DFT results

surface-hydroxylated m-HfO2(-111) (2.3 OH_t and 2.3 OH_br per nm²), C atom (in C3H5O2; bonded to 2 O and C) of reacted EtCOOH (split into C3H5O2 (on Hf) and H (on O)), at a coverage of 0.76/nm² by r2SCAN+rVV10 (remark: other products may be lower) -> minimum C–O bond length 1.26 Å, maximum C–O bond length 1.28 Å, C–C bond length 1.51 Å, height h above the top non-H atom of the adsorbate-free slab 0.7 Å
Si(100)-(2×1), with one H on each dimer atom, C atom (in C2H4O2; bonded to 2 O and C, and to Si of the surface) of reacted acetic acid (inserted into a surface Si-Si bond), coverage 0.85 per nm² by r2SCAN+rVV10 (remark: other products may be lower) -> minimum C–O bond length 1.41 Å, maximum C–O bond length 1.42 Å, C–C bond length 1.52 Å, C–Si(surf) bond length 1.96 Å, height h above the top non-H atom of the adsorbate-free slab 1.6 Å
gaseous acetic acid (AcOH), C atom (bonded to 2 O and C), free molecule by r2SCAN+rVV10 -> minimum C–O bond length 1.20 Å, maximum C–O bond length 1.36 Å, C–C bond length 1.50 Å
hydroxylated w-ZnO(0001) with a bridging OH coverage of 5.6 nm⁻², C atom (in C2H3O2; bonded to 2 O and C) of reacted acetic acid (split into C2H3O2 (on Zn) and H (on O)), at a coverage of 0.92/nm² by r2SCAN+rVV10 (remark: the slab has an unscreened polarization field; other products may be lower) -> minimum C–O bond length 1.26 Å, maximum C–O bond length 1.27 Å, C–C bond length 1.51 Å, height h above the top non-H atom of the adsorbate-free slab 1.3 Å
amorphous SiO2 with a surface Si-CH3 density of 4.1 nm⁻², C atom (in C3H6O2; bonded to 2 O and C, and to C of the surface) of reacted EtCOOH (turned into C4H9O2 (with CH3 from the slab, on Si)), at a coverage of 0.69/nm² by r2SCAN+rVV10 (remark: one small patch, and a learned potential made the glass; other products may be lower) -> minimum C–O bond length 1.41 Å, maximum C–O bond length 1.44 Å, C–C bond length 1.53 Å, C–C bond length to the surface 1.51 Å, height h above the top non-H atom of the adsorbate-free slab 0.8 Å